Crystal & Space group & measured & Functional & Result \\
\hline
KNaNiP & P2$_1$/m & - & r2SCAN+rVV10 & theoretical density 2.30 g/cm3; E$_{coh}$ 3.00 eV/atom; density of states at the Fermi energy 0.157 per eV per atom \\
Ag2Al2Te3S & C2 & - & r2SCAN+rVV10 & theoretical density 5.15 g/cm3; energy above the lowest-energy combination of other phases 37 meV per atom; E$_{coh}$ 3.55 eV/atom \\
La$_2$Yb$_2$Sb$_3$ & I4/mmm & - & r2SCAN & mean atomic volume 33 Å³ per atom \\
Li$_2$CrCl$_6$ & P312 & - & time-dependent LDA & energy loss at the strongest EEL peak by time-dependent density functional theory 23.1 eV \\
2H delafossite YCuO$_2$ & - & - & HSE06 & ΔH$_f$ -2.5 eV/atom \\
Li2CaHfF8 & I-4 & - & Boltzmann equation in r2SCAN & proportion of κ$_L$ due to wave-like phonon tunnelling at 300 K (Boltzmann equation, r2SCAN) 12 %; mean phonon thermal conductivity at 300 K calculated with the r2SCAN functional 3.9 W/(m K); ratio of largest to smallest principal lattice thermal conductivity at 300 K from the phonon Boltzmann equation at the r²SCAN level 1.09; lowest directional κ$_L$ at 300 K (r2SCAN, phonon BTE) 3.82 W/(m K); average phonon broadening relative to mode frequency at 300 K from the BTE with the r2SCAN functional 2.7 % \\
HfMoSi & P$\bar{6}$2m & - & r2SCAN & transport spin polarization (negative if minority spins dominate) -19 %; minimum plasma frequency over all directions 2.13 eV; ħω_p (largest principal component) 3.29 eV; resistivity scaling figure of merit ρ$_0$ × λ 18.4 10⁻¹⁶ Ω m²; ρ × λ (best axis) 11.8 10⁻¹⁶ Ω m²; resistivity scaling figure of merit ρ$_0$ × λ (worst axis) 25.5 10⁻¹⁶ Ω m² \\
LaIrAs & I4$_1$md & - & r2SCAN & mean atomic volume 22 Å³ per atom \\
YHPo & P$\bar{6}$m2 & - & HSE06 & magnetic moment per atom 0.0 μ_B/atom \\
CdSbS$_2$Br & C2/m & - & a calculation of effective masses (r2SCAN on HSE06+D3's structure, without spin-orbit coupling) & hole effective mass in the lightest direction 0.72 m₀; hole effective mass in the heaviest direction 4.17 m₀; VB1–VB2 splitting at the VBM 0.41 eV; minimum interband spacing to the next-higher band over near-edge electron states 0.33 eV; minimum energy spacing between the highest and second-highest valence bands near the band edge 0.10 eV \\
Cs3Ga3As4O12 & P-43m & - & r2SCAN+rVV10 & ΔH$_f$ -1.8 eV/atom \\
antifluorite Na$_2$S & Fm$\bar{3}$m & static permittivity = 5 & r2SCAN+rVV10 & static dielectric constant 6 \\
Li$_3$WAl$_4$ & Im$\bar{3}$m & - & r2SCAN & mean atomic volume 15 Å³ per atom \\
Ba2ZnAs2 & Ibam & - & r2SCAN with independent particles and r2SCAN's gap, at long wavelengths & Δn(ω→0) in the IPA 0.236; long-wavelength refractive index (IPA) 3.12 \\
AuAlS$_3$ & Pmma & - & HSE06+D3 & calculated smallest valence-to-conduction band separation at the same k-point 1.04 eV; calculated band gap with SOC 1.00 eV; theoretical density 5.05 g/cm3; energy above the lowest-energy combination of other phases 157 meV per atom \\
rock-salt YTe & Fm-3m & - & r2SCAN+rVV10 & ΔH$_f$ -1.5 eV/atom \\